r2SCAN run on RbUO₃Br (space group P2₁/m) finished: energy separation ΔE to the next valence band = 0.13 eV